With PBE, we obtain for Al2Ga2N3As (P3m1, trigonal) (uniaxial strain ∥ [11-20]: -2%) a volume of 13.5 Å^3/atom.
Calculations on Cd3BeO4 (P3m1, trigonal) with HSE06@PBE yield a calculated smallest direct gap of 1.459 eV.
Calculations on Ge2In2STe4 (R3m, rhombohedral) with rev-vdW-DF2 yield a calculated band-gap energy of 0.00 eV.
With PBEsol, we obtain for a freestanding sheet of PtSe a vacuum work function of 4.99 eV.
With PBE, we obtain for WMoCaSrO8 (I-4, tetragonal) (under biaxial strain of +2% in the (001) plane) (remark: doubtful) a hole effective mass m_h* harmonically averaged over directions of 2.721 m_0.
Calculations on Hf2InKSe6 (Amm2, orthorhombic) (under 2 GPa pressure) with PBEsol (remark: doubtful: the cell's symmetry or starting geometry may have kept it from a lower structure) yield a maximum first-shell bond length around indium of 2.825 angstrom and a (V − V_0)/V_0 of -3.744 %.
Calculations on Mo2S3Se (R3m, rhombohedral) with PBE+D3(BJ) yield a volume of 17.8 Å^3/atom.
Calculations on Ga2TeSe (P-6m2, hexagonal) (+2.4% biaxial strain in (0001), no Poisson relaxation) with LDA yield a min. optical phonon freq. at Γ (imag. as negative) of 13.88 cm-1.